{"formula": "Bi diffusion along the coincidence interface of Cu(111) with Ti-terminated TiN(111)", "case": "matched at 4:3 surface cells, rotated by 30°, TiN strained by -2.4% and -2.4%", "xc": "RPBE", "remark": "the same calculation in r2SCAN missed its lab check; an idealized interface", "migration energy of the Bi–vacancy pair on Cu sites along [-101] [eV]": 0.63, "migration energy of the Bi–vacancy pair on Cu sites along [1-21] [eV]": 0.63}